Calculated properties

With PBE, we obtain for MgMnN₃Zn in Cc, monoclinic (under biaxial strain of -2.4% in the (100) plane) a DOS within ~0.4 eV of E_F of 0.233 states/eV per atom, a spin polarization ratio near the Fermi energy of 7.01 %, a largest local spin magnetic moment μ_spin of 1.467 μB, an elastic strain energy of 10.81 meV atom⁻¹ and a half-trace of the in-plane stress tensor (compression negative) of -5.667 GPa.

Calculations on AgNaO in P-43m, cubic with PBE yield a DOS within ~0.4 eV of E_F of 0.121 states/eV per atom.

Calculations on Hg₄STe₃ in Cmmm, orthorhombic with WC yield a DOS within ~0.4 eV of E_F of 0.519 states/eV per atom.

Calculations on Nb₃O₈W in P2/m, monoclinic (under biaxial strain of -1% in the (001) plane) with SCAN yield a DOS within ~0.4 eV of E_F of 0.395 states/eV per atom.

With PW91, we obtain for B₃COs₂ in Pmn2₁, orthorhombic a DOS within ~0.4 eV of E_F of 0.375 states/eV per atom.

Calculations on InBN2 in R3 with r²SCAN+rVV10 (remark: doubtful) yield a DOS within ~0.4 eV of E_F of 0.049 states/eV per atom.

Calculations on hexagonal CuS (ε_[0001] = +2.4%, uniaxial) with revPBE yield a DOS within ~0.4 eV of E_F of 0.346 states/eV per atom, an elastic strain energy of 4.275 meV atom⁻¹ and a tension-positive uniaxial stress of 3.047 GPa.

With PBE, we obtain for AlCCrTi in P3m1, trigonal (at 6 gigapascals) a DOS within ~0.4 eV of E_F of 0.600 states/eV per atom.

With PBEsol, we obtain for Co₂NiRuSi₈ in R3m, rhombohedral (under biaxial strain of +2% in the (10-10) plane) a DOS within ~0.4 eV of E_F of 0.335 states/eV per atom.

With LDA, we obtain for Pb3C2Ge in P3m1 (at 2 GPa) a DOS within ~0.4 eV of E_F of 0.243 states/eV per atom.

Calculations on AlC₂Ta₂Ti in P3m1, trigonal (under +3.38% shear between [11-20] and [0001]) with LAK yield a DOS within ~0.4 eV of E_F of 0.310 states/eV per atom.

With PBE, we obtain for Al₅AsC₃ in P6₃mc, hexagonal a DOS within ~0.4 eV of E_F of 0.103 states/eV per atom.

With MS2, we obtain for MoNbS₈Ti₂ in P-6m2, hexagonal (using the NbW₂MoS₈ cell parameters) a DOS within ~0.4 eV of E_F of 0.328 states/eV per atom.

Calculations on CdCu₅O₆ in Cm, monoclinic with PBEsol yield a DOS within ~0.4 eV of E_F of 0.509 states/eV per atom.

With vdW-DF-cx, we obtain for O₂V(B) in C2/m, monoclinic (ε_[100] = -2%, uniaxial) a DOS within ~0.4 eV of E_F of 0.413 states/eV per atom, a spin polarization ratio near the Fermi energy of 84.77 % and a largest local spin magnetic moment μ_spin of 1.108 μB.

With PBE, we obtain for C₅Mo₂TaW₂ in P3m1, trigonal (P3m1 chemical order, 17% hetero-pairs) a DOS within ~0.4 eV of E_F of 0.296 states/eV per atom.

With r2SCAN, we obtain for Si8C5Ge3 in Cm (+1.2% uniaxial strain along [001]) a DOS within ~0.4 eV of E_F of 0.101 states/eV per atom, an elastic strain energy of 1.365 meV atom⁻¹ and a tension-positive uniaxial stress of 2.585 GPa.

Calculations on NiRu₄Si₁₀ in I4/m, tetragonal (using the Co₄NiSi₁₀ cell parameters) with PBE yield a DOS within ~0.4 eV of E_F of 0.206 states/eV per atom.

Calculations on Ba2LaCu3O7 in Pmmm with PBE (remark: doubtful) yield a DOS within ~0.4 eV of E_F of 0.370 states/eV per atom.

Calculations on AlC₄SiTi₆ in P-6m2, hexagonal (under biaxial strain of -2.25% in the (0001) plane) with r2SCAN yield a DOS within ~0.4 eV of E_F of 0.304 states/eV per atom.

Calculations on Co₂Fe₃Rh in Pmma, orthorhombic with PBE yield a DOS within ~0.4 eV of E_F of 0.822 states/eV per atom, a spin polarization ratio near the Fermi energy of -57.73 % and a largest local spin magnetic moment μ_spin of 2.965 μB.

Calculations on Mo₂ReTe₈Ti in Pmm2, orthorhombic (under +1.12% shear between [100] and [010]) with rVV10 yield a DOS within ~0.4 eV of E_F of 0.603 states/eV per atom, an elastic strain energy of 0.379 meV atom⁻¹ and a τ of 0.177 GPa.

Calculations on RhCo2 in P-6m2 with PBE yield a DOS within ~0.4 eV of E_F of 1.128 states/eV per atom, a spin polarization ratio near the Fermi energy of -30.33 % and a largest local spin magnetic moment μ_spin of 1.932 μB.

Calculations on Ge₃Si₇Sn₄ in R3m, rhombohedral (at 4.5 gigapascals) with PBEsol yield a DOS within ~0.4 eV of E_F of 0.143 states/eV per atom.